First-principles data

r2SCAN run on trigonal Cr2S3 finished: Cr RMS displacement per axis at 0 K = 0.041 Å, S RMS displacement per axis at 0 K = 0.047 Å